MnFe3PtNi3 (P-4m2) by PET-OMat-S (machine-learned potential) → Voigt–Reuss–Hill shear modulus 120.5 GPa, aggregate Young's modulus Y (VRH) 307.2 GPa, elastic stiffness constant C$_{11}$ 342.1 GPa, elastic stiffness constant C$_{12}$ 215.4 GPa, elastic stiffness constant C$_{13}$ 169.2 GPa, elastic stiffness constant C$_{33}$ 282.8 GPa
CsNa$_{2}$P (#166), on the lattice of CsNa2As by PET-OMat-S (machine-learned potential) → Voigt–Reuss–Hill shear modulus 6.68 GPa, aggregate Young's modulus Y (VRH) 16.29 GPa, elastic stiffness constant C$_{11}$ 34.68 GPa, elastic stiffness constant C$_{12}$ 9.43 GPa, elastic stiffness constant C$_{13}$ -0.85 GPa, elastic stiffness constant C$_{33}$ 14.57 GPa
Ti$_{2}$SiWC$_{4}$ (#156) by MACE-MPA-0 (machine-learned potential) → Voigt–Reuss–Hill shear modulus 53.98 GPa, aggregate Young's modulus Y (VRH) 145.2 GPa, elastic stiffness constant C$_{11}$ 242.2 GPa, elastic stiffness constant C$_{12}$ 134.5 GPa, elastic stiffness constant C$_{13}$ 104.9 GPa, elastic stiffness constant C$_{33}$ 238.3 GPa
SrPdCu$_{4}$ (#187) by PET-MAD-S 1.6 (machine-learned potential) → Voigt–Reuss–Hill shear modulus 37.53 GPa, aggregate Young's modulus Y (VRH) 97.68 GPa, elastic stiffness constant C$_{11}$ 114.6 GPa, elastic stiffness constant C$_{12}$ 54.67 GPa, elastic stiffness constant C$_{13}$ 61.33 GPa, elastic stiffness constant C$_{33}$ 168.2 GPa
Mg$_{6}$S$_{2}$SeTe$_{3}$ (#156) by SevenNet-l3i5 (machine-learned potential) → Voigt–Reuss–Hill shear modulus 16.25 GPa, aggregate Young's modulus Y (VRH) 42.87 GPa, elastic stiffness constant C$_{11}$ 64.30 GPa, elastic stiffness constant C$_{12}$ 32.13 GPa, elastic stiffness constant C$_{13}$ 24.69 GPa, elastic stiffness constant C$_{33}$ 64.58 GPa
Rb$_{2}$K$_{2}$CdP$_{2}$ (#166) by PET-OMat-S (machine-learned potential) → Voigt–Reuss–Hill shear modulus 7.42 GPa, aggregate Young's modulus Y (VRH) 18.93 GPa, elastic stiffness constant C$_{11}$ 25.05 GPa, elastic stiffness constant C$_{12}$ 9.78 GPa, elastic stiffness constant C$_{13}$ 6.00 GPa, elastic stiffness constant C$_{33}$ 33.28 GPa
BaLa$_{2}$Ir (#166), on the lattice of BaLa2Co by PET-OMat-S (machine-learned potential) → Voigt–Reuss–Hill shear modulus 8.52 GPa, aggregate Young's modulus Y (VRH) 22.69 GPa, elastic stiffness constant C$_{11}$ 51.17 GPa, elastic stiffness constant C$_{12}$ 14.71 GPa, elastic stiffness constant C$_{13}$ 11.21 GPa, elastic stiffness constant C$_{33}$ 31.16 GPa
MnCo$_{2}$Pd$_{9}$ (#123), on the lattice of MnCo2Ni9 by PET-OMat-S (machine-learned potential) → Voigt–Reuss–Hill shear modulus 202.3 GPa, aggregate Young's modulus Y (VRH) 552.7 GPa, elastic stiffness constant C$_{11}$ 827.1 GPa, elastic stiffness constant C$_{12}$ 619.4 GPa, elastic stiffness constant C$_{13}$ 614.4 GPa, elastic stiffness constant C$_{33}$ 829.8 GPa
Sc$_{3}$In (#221) by SevenNet-0 (machine-learned potential) → Voigt–Reuss–Hill shear modulus 12.43 GPa, aggregate Young's modulus Y (VRH) 35.05 GPa, elastic stiffness constant C$_{11}$ 76.68 GPa, elastic stiffness constant C$_{12}$ 58.80 GPa, elastic stiffness constant C$_{44}$ 15.50 GPa, Poisson's ratio (Voigt–Reuss–Hill average) 0.410
Ba2Au6AlTl5 (Pm) by PET-MAD-S 1.6 (machine-learned potential) → Voigt–Reuss–Hill shear modulus 15.18 GPa, aggregate Young's modulus Y (VRH) 40.99 GPa, Poisson's ratio (Voigt–Reuss–Hill average) 0.350, speed of sound (longitudinal, polycrystalline) 2.384 km/s, isotropic aggregate V$_{S}$ 1.145 km/s, θ$_{D}$ from elastic constants 129.9 K
NaPbLaBr$_{6}$ (#143) by DFT (r2SCAN) → Voigt–Reuss–Hill shear modulus 14.35 GPa, aggregate Young's modulus Y (VRH) 37.39 GPa, elastic stiffness constant C$_{11}$ 47.41 GPa, elastic stiffness constant C$_{12}$ 20.58 GPa, elastic stiffness constant C$_{13}$ 26.43 GPa
Y$_{3}$Pt$_{2}$Ni$_{3}$ (#189) by SevenNet-0 (machine-learned potential) → Voigt–Reuss–Hill shear modulus 29.40 GPa, aggregate Young's modulus Y (VRH) 81.58 GPa, elastic stiffness constant C$_{11}$ 156.5 GPa, elastic stiffness constant C$_{12}$ 117.5 GPa, elastic stiffness constant C$_{13}$ 93.04 GPa, elastic stiffness constant C$_{33}$ 167.2 GPa
Cu2UF6 (P321) by SevenNet-0 (machine-learned potential) → Voigt–Reuss–Hill shear modulus 7.35 GPa, aggregate Young's modulus Y (VRH) 21.26 GPa, elastic stiffness constant C$_{11}$ 64.72 GPa, elastic stiffness constant C$_{12}$ 59.95 GPa, elastic stiffness constant C$_{13}$ 64.46 GPa, elastic stiffness constant C$_{33}$ 121.5 GPa
GaAlAsSb (P3m1), on the lattice of GaAlPSb by DFT (r2SCAN) → Voigt–Reuss–Hill shear modulus 37.28 GPa, aggregate Young's modulus Y (VRH) 96.23 GPa, elastic stiffness constant C$_{11}$ 127.6 GPa, elastic stiffness constant C$_{12}$ 53.67 GPa, elastic stiffness constant C$_{13}$ 41.20 GPa, elastic stiffness constant C$_{33}$ 163.7 GPa
Rb$_{2}$SnSb$_{2}$ (#72) by SevenNet-0+D3(BJ) (machine-learned potential) → Voigt–Reuss–Hill shear modulus 6.13 GPa, aggregate Young's modulus Y (VRH) 15.98 GPa, Poisson's ratio (Voigt–Reuss–Hill average) 0.303, speed of sound (longitudinal, polycrystalline) 2.264 km/s, isotropic aggregate V$_{S}$ 1.203 km/s, θ$_{D}$ from elastic constants 115.3 K
Y2Au3Si (Pmm2) by MACE-MPA-0 (machine-learned potential) → Voigt–Reuss–Hill shear modulus 30.66 GPa, aggregate Young's modulus Y (VRH) 82.97 GPa, Poisson's ratio (Voigt–Reuss–Hill average) 0.353, speed of sound (longitudinal, polycrystalline) 3.615 km/s, isotropic aggregate V$_{S}$ 1.722 km/s, θ$_{D}$ from elastic constants 207.9 K
Pd$_{6}$AuCu (#123) by DFT (PBEsol) → Voigt–Reuss–Hill shear modulus 58.54 GPa, aggregate Young's modulus Y (VRH) 159.8 GPa, elastic stiffness constant C$_{11}$ 241.8 GPa, elastic stiffness constant C$_{12}$ 174.2 GPa, elastic stiffness constant C$_{13}$ 174.3 GPa, elastic stiffness constant C$_{33}$ 240.5 GPa
In$_{3}$CuAl$_{3}$Ge$_{2}$ (#189) by MACE-MPA-0 (machine-learned potential) → Voigt–Reuss–Hill shear modulus 8.34 GPa, aggregate Young's modulus Y (VRH) 23.85 GPa, elastic stiffness constant C$_{11}$ 68.99 GPa, elastic stiffness constant C$_{12}$ 61.91 GPa, elastic stiffness constant C$_{13}$ 45.16 GPa, elastic stiffness constant C$_{33}$ 69.73 GPa
Li$_{2}$HgSnS$_{2}$Se$_{2}$ (#42) by DFT (r2SCAN) → Voigt–Reuss–Hill shear modulus 15.40 GPa, aggregate Young's modulus Y (VRH) 40.59 GPa, Poisson's ratio (Voigt–Reuss–Hill average) 0.318, speed of sound (longitudinal, polycrystalline) 3.499 km/s, isotropic aggregate V$_{S}$ 1.808 km/s
Fe$_{2}$NiAlC (#123) by PET-OMat-S (machine-learned potential) → Voigt–Reuss–Hill shear modulus 96.96 GPa, aggregate Young's modulus Y (VRH) 250.2 GPa, elastic stiffness constant C$_{11}$ 409.8 GPa, elastic stiffness constant C$_{12}$ 118.0 GPa, elastic stiffness constant C$_{13}$ 97.63 GPa, elastic stiffness constant C$_{33}$ 351.4 GPa
KO$_{2}$Cl (#63) by vdW-DF2 → Voigt–Reuss–Hill shear modulus 9.98 GPa, aggregate Young's modulus Y (VRH) 26.35 GPa, Poisson's ratio (Voigt–Reuss–Hill average) 0.320, speed of sound (longitudinal, polycrystalline) 3.993 km/s, isotropic aggregate V$_{S}$ 2.056 km/s
Rb$_{2}$GeBr$_{3}$Cl$_{2}$I (#1) by PET-MAD-S 1.6 (machine-learned potential) → Voigt–Reuss–Hill shear modulus 4.94 GPa, aggregate Young's modulus Y (VRH) 13.14 GPa, maximum zone-centre phonon frequency ω$_{max}$ of the modelled cell 286.6 1/cm, energy per atom referenced to the Cm-ordered phase with 60% unlike pairs -0.979 meV/atom, Poisson's ratio (Voigt–Reuss–Hill average) 0.331, speed of sound (longitudinal, polycrystalline) 2.257 km/s
FeNiAl2 (P4/mmm) by EAM (force field) → Voigt–Reuss–Hill shear modulus 34.46 GPa, aggregate Young's modulus Y (VRH) 91.61 GPa, elastic stiffness constant C$_{11}$ 110.0 GPa, elastic stiffness constant C$_{12}$ 81.64 GPa, elastic stiffness constant C$_{13}$ 80.96 GPa, elastic stiffness constant C$_{33}$ 99.94 GPa
InB$_{3}$N$_{4}$ (#160) by PET-OMAD-S (machine-learned potential) → Voigt–Reuss–Hill shear modulus 146.2 GPa, aggregate Young's modulus Y (VRH) 368.2 GPa, elastic stiffness constant C$_{11}$ 423.7 GPa, elastic stiffness constant C$_{12}$ 96.77 GPa, elastic stiffness constant C$_{13}$ 185.2 GPa, elastic stiffness constant C$_{33}$ 570.4 GPa